* Pd5Se8 (F-43m): r²SCAN modulus of rigidity 14 GPa, Young's modulus of elasticity 38 GPa
* CaScSb (I4/mmm): r²SCAN formation energy per atom -1.00 eV per atom
* C4IrSc3 (C2/m): the RPA on formation and cohesion (on r2SCAN's orbitals) RPA cohesive energy 6.53 eV per atom, formation energy in the random phase approximation -0.599 eV per atom
* Na2O9Ti4 (C2/m), double counting: following, bands: pbesol, kelvin: 600: PBEsol+DMFT at 600 K with no U on the anions smaller of the magnetic-ion shares of the valence and conduction band edge states in DMFT, taken as 0 when no gap exists or a wide band sets it 0.00 %
* Ca4MnO5 (I4/m): HSE average volume per atom 13.2 Å^3/atom
* double perovskite LiO6OsSm2: r²SCAN formation energy per atom -2.71 eV per atom
* Cu2SnTh (P63/mmc): r²SCAN formation energy per atom -0.42 eV per atom
* Fe2V4Zr3 (P-1): GGA-PBEsol formation energy per atom -0.17 eV per atom
* As2NbNi (Pnma): PBEsol+DMFT at 600 K with a fixed double counting, paramagnetic DMFT spectral gap in the paramagnetic state 0.0 eV, DMFT mass renormalization 1.15, γ_DMFT per f.u. 4.0 mJ/(mol K²), largest single-axis instantaneous local moment from dynamical mean-field theory 1.72 Bohr magnetons, largest dynamically screened local magnetic moment along a single axis in the paramagnetic phase (DMFT) 0.04 Bohr magnetons
* antiperovskite Ce3AlN (Pm-3m): r²SCAN formation energy per atom -0.88 eV per atom
* La2O2Sn (I4/mmm): r²SCAN density ρ 5.95 g/cc, energy above the lowest-energy combination of other phases -10 meV per atom, cohesive energy per atom 6.10 eV per atom, electronic density of states at the Fermi level N(E_F) 0.31 per eV per atom
* CdMnTe2 (R3m), (01-15) surface: r²SCAN (remark: may be polar) surface energy 0.43 J m-2